DFT results

[HSEsol] InGaTe2 (space group I4/mcm), at 4 GPa, started as I4/mcm (remark: doubtful: it includes the strain energy of another functional's geometry): enthalpy with the I222 phase taken as zero = -45.87 meV per atom